- Si(OEt)4 adsorbed on bare CoSi2(111), ending in a Si-Co-Si trilayer, coverage 0.91 × 10¹⁴ cm⁻², molecular state: r²SCAN+rVV10 shortest bond from adsorbate Si to surface Co 2.33 Å, shortest bond from adsorbate O to surface Si 1.80 Å, largest Δd(Si-O) on adsorption 0.246 Å, largest Δd(C-O) on adsorption 0.046 Å, maximum change in C–C bond length upon adsorption -0.010 Å